Calculated properties

According to PBE, F_O (5-fold site) in BaTiO3 (P4mm, #99) (under -2.4% of biaxial strain in the (001) plane, 1 in 18) has an energy of substitution of -0.16 eV.